Crystal & Space group & Method & Minimum W–neighbor distance d_min [Å] \\
\hline
HgWO4 (mercury tungsten oxide) & No. 15 & HSE06 & 1.806 \\